{"formula": "zinc-blende indium arsenide", "case": "compare: elements", "xc": "GGA-PBEsol", "DFT energy gap at the PBEsol level [eV]": 0.00, "observed": "band gap 0.36 eV (zinc blende)"}